First-principles data

- strontium indium silicide Sr2InSi2 (Cmmm): r2SCAN orbital-resolved DOS at EF for Sr 4d (eV⁻¹ per Sr atom) 0.37, orbital-resolved DOS at EF for In 5s (eV⁻¹ per In atom) 0.085, orbital-resolved DOS at EF for In 5p (eV⁻¹ per In atom) 0.45, orbital-resolved DOS at EF for Si 3p (eV⁻¹ per Si atom) 0.28